DFT results

formula & symmetry & case & theory & average volume per atom [Å3/atom] \\
\hline
PtRh2LaB & P4/mmm & - & PBEsol+U & 15.5 \\
Ag5BrI4 & I4/mmm & (110) in-plane biaxial strain of +1% & GFN1-xTB (tight binding) & 28.5 \\
Cu2SnCl6 & R3 & +3% biaxial strain in the (0001) plane & r2SCAN+D3(BJ)-ATM+SOC & 24.2 \\
LiMgPdSn-type AlCoFeTi & - & - & DFT-r2SCAN & 11.9 \\